We ran RPBE on rescaled rev-vdW-DF2 geometries on indium incorporated substitutionally at one lattice site 3.4 Å into ferromagnetic nickel from its (100) surface (remark: the same calculation in rev-vdW-DF2 missed its lab check on pure metals) and found that its substitution energy of In for Ni (In referenced to gas-phase InH₃ minus 3/2 H₂, Ni to ferromagnetic bulk Ni) is -1.39 eV and its energy change on moving the impurity to this site from an equivalent site 5.2 Å below the surface is 0.01 eV.
We ran RPBE on rescaled rev-vdW-DF2 geometries on a single Rh-for-Ni substitution 1.4 Å under the terminating Al plane of NiAl(100) (remark: the same calculation in rev-vdW-DF2 missed its lab check on pure metals; the clean slab may be magnetic) and found that its incorporation energy of Rh in place of Ni with respect to crystalline Rh and ferromagnetic crystalline Ni is -0.77 eV.
When Re at an Ta site in a-Ni₅₀Ta₅₀ (averaged over the different sites) is calculated with r²SCAN (remark: not checked against measurements; a learned potential made the glass; only 2 sites gave a value), the substitution energy relative to bulk Re and bulk Ta is -0.24 eV.
We ran rev-vdW-DF2 on one H-for-Al substitution 2.8 Å deep in RuAl(100) with Al termination (H at the side of the vacancy, vacancy formation included) (remark: this method missed its lab check on pure metals) and found that its E_subst(H_Al) relative to ½ H₂(g) and Al(s) is 3.76 eV and its energy change on moving the impurity to this site from an equivalent site 5.8 Å below the surface is -0.21 eV.
When Hf in place of one Si atom 0.6 Å below the Si-terminated hexagonal MoSi2(10-11) surface is calculated with BEEF-vdW on rescaled rev-vdW-DF2 geometries (remark: the same calculation in rev-vdW-DF2 missed its lab check on pure metals), the E_sub (Hf replacing Si, solid Hf and Si as references) is -0.20 eV and the energy change on moving the impurity to this site from an equivalent site 4.5 Å below the surface is -1.66 eV.
We ran r2SCAN+rVV10 on rescaled rev-vdW-DF2 geometries on In in place of one Si atom 2.6 Å below the Si/Ti-terminated Ti5Si3(0001) surface (remark: the same calculation in rev-vdW-DF2 missed its lab check on pure metals; the slab may have a lower magnetic state) and found that its substitution energy E_sub with InH₃ gas minus 3/2 H₂ as the In reservoir and solid Si as the Si reservoir is 0.07 eV.
We ran r2SCAN+rVV10 on rescaled rev-vdW-DF2 geometries on Si/Ti-terminated TiSi(210) with one Ti atom 5.1 Å below the surface replaced by Zn (lattice constants b < c < a) (remark: the same calculation in rev-vdW-DF2 missed its lab check on pure metals) and found that its E_sub (Zn replacing Ti, solid Zn and Ti as references) is 3.36 eV.
We ran r²SCAN on Ga at an Ti site in a-Ti₃₅Al₁₅N₅₀ (averaged over the different sites) (remark: not checked against measurements; a learned potential made the glass) and found that its substitution energy relative to bulk Ga and bulk Ti is 2.86 eV.
When one Mg-for-Si substitution 5.6 Å deep in ZrSi₂(021) with Si termination (axes labelled so that c < a < b) is calculated with BEEF-vdW on rescaled rev-vdW-DF2 geometries (remark: the same calculation in rev-vdW-DF2 missed its lab check on pure metals), the E_sub (Mg replacing Si, solid Mg and Si as references) is 1.46 eV.
We ran r2SCAN+rVV10 on rescaled rev-vdW-DF2 geometries on Br in place of one Si atom 0.3 Å below the Si-terminated C49-TiSi2(021) surface (axes a < c < b, Br relaxes off the site) (remark: the same calculation in rev-vdW-DF2 missed its lab check on pure metals; the real surface would probably be partly covered by its own adatoms) and found that its E_sub (Br from HBr(g) − ½H₂(g), Si to Si(s)) is -1.05 eV and its energy change on moving the impurity to this site from an equivalent site 5.1 Å below the surface is -3.99 eV.
When Ga in place of one Si atom 3.8 Å below the Co/Si-terminated CoSi2(110) surface is calculated with BEEF-vdW on rescaled rev-vdW-DF2 geometries (remark: the same calculation in rev-vdW-DF2 missed its lab check on pure metals), the substitution energy E_sub with GaH₃ gas minus 3/2 H₂ as the Ga reservoir and solid Si as the Si reservoir is -0.73 eV.
We ran rev-vdW-DF2 on Ni/Si-terminated NiSi(010) with one Si atom 1.6 Å below the surface replaced by Mg (lattice constants ordered b < a < c) (remark: this method missed its lab check on pure metals) and found that its E_sub (Mg replacing Si, solid Mg and Si as references) is 0.80 eV and its energy change on moving the impurity to this site from an equivalent site 5.0 Å below the surface is 0.05 eV.
When Ga at an Zr site in a-Cu₅₀Zr₅₀ (averaged over the different sites) is calculated with r²SCAN (remark: not checked against measurements; a learned potential made the glass; only 1 site gave a value), the substitution energy relative to bulk Ga and bulk Zr is -0.37 eV.
We ran rev-vdW-DF2 on TiN(100) with one Ti at 2.2 Å depth replaced by I (remark: this method missed its lab check on pure metals; run without spin, though it may be magnetic; metastable, as the impurity lies over 1 eV lower away from the site) and found that its E_sub (I from HI(g) − ½H₂(g), Ti to Ti(s)) is 12.25 eV and its energy change on moving the impurity to this site from an equivalent site 4.2 Å below the surface is 0.81 eV.
We ran r2SCAN+rVV10 on rescaled rev-vdW-DF2 geometries on Br substituted for one N atom 2.4 Å below the N-terminated ε-TaN(101̄1) surface (remark: the same calculation in rev-vdW-DF2 missed its lab check on pure metals; metastable, as the impurity lies over 1 eV lower away from the site) and found that its ΔE_sub, N replaced by Br, references gaseous HBr − ½ H₂ (for Br) and gaseous NH₃ − 3/2 H₂ (for N) is 7.52 eV and its energy change on moving the impurity to this site from an equivalent site 4.8 Å below the surface is -0.36 eV.
When Nb in place of one Si atom 1.9 Å below the Si-terminated NbSi2(10-12) surface is calculated with rev-vdW-DF2 (remark: this method missed its lab check on pure metals), the E_sub (Nb replacing Si, solid Nb and Si as references) is 1.66 eV and the energy change on moving the impurity to this site from an equivalent site 4.1 Å below the surface is -0.20 eV.
When a substitutional Rh impurity at a lattice site 4.4 Å beneath the (101̄1) surface of Ru is calculated with BEEF-vdW on rescaled rev-vdW-DF2 geometries (remark: the same calculation in rev-vdW-DF2 missed its lab check on pure metals), the E_sub (Rh replacing Ru, solid Rh and Ru as references) is -0.01 eV.
We ran PBEsol on r2SCAN geometries on Re at an Ni site in a-Ni₅₀Zr₅₀ (averaged over the different sites) (remark: not checked against measurements; a learned potential made the glass; only 2 sites gave a value) and found that its substitution energy relative to bulk Re and bulk Ni is 0.86 eV.
We ran rev-vdW-DF2 on a substitutional Ti impurity at a lattice site 2.5 Å beneath the (111) surface of Mo (remark: this method missed its lab check on pure metals) and found that its E_sub (Ti replacing Mo, solid Ti and Mo as references) is -0.65 eV and its energy change on moving the impurity to this site from an equivalent site 5.2 Å below the surface is -0.06 eV.
We ran RPBE on r2SCAN geometries on Ag on Ru's site in amorphous Ru46W28N26 (mean over sites) (remark: not checked against measurements; a learned potential made the glass; only 2 sites gave a value) and found that its substitution energy relative to bulk Ag and bulk Ru is 1.11 eV.
When Sc in place of one Mo atom 4.1 Å below the Si-terminated Mo3Si(110) surface is calculated with BEEF-vdW on rescaled rev-vdW-DF2 geometries (remark: the same calculation in rev-vdW-DF2 missed its lab check on pure metals), the E_sub (Sc replacing Mo, solid Sc and Mo as references) is -0.01 eV.
We ran PBEsol on r2SCAN geometries on Sn at an Hf site in a-Hf₄₁Si₁₁N₄₈ (averaged over the different sites) (remark: not checked against measurements; a learned potential made the glass) and found that its substitution energy relative to bulk Sn and bulk Hf is 4.21 eV.
We ran RPBE on rescaled rev-vdW-DF2 geometries on Sc in place of one Cu atom 1.0 Å below the Al-terminated θ-CuAl2(001) surface (Sc relaxes off the site) (remark: the same calculation in rev-vdW-DF2 missed its lab check on pure metals; a whole plane shifted sideways, so it may depend on the slab's size) and found that its E_sub (Sc replacing Cu, solid Sc and Cu as references) is 0.27 eV.
When Ni-terminated δ-Ni₂Si(100) with H substituted for one Ni atom 4.4 Å below the surface (b<a<c, H to one side of the vacancy, vacancy creation included) is calculated with rev-vdW-DF2 (remark: this method missed its lab check on pure metals; the clean slab may be magnetic), the substitutional energy of H in place of Ni (H from ½ H₂ gas, Ni to FM bulk Ni) is 1.75 eV.